{"compound": "tetragonal LaCuOS (001) contacted by cubic Fe4N (100)", "method": "r2SCAN+rVV10 with HSE06 band edges", "remark": "this method failed a lab check: a barrier's change between two metals on one substrate", "φBn [eV]": 0.72, "φBp [eV]": 2.14}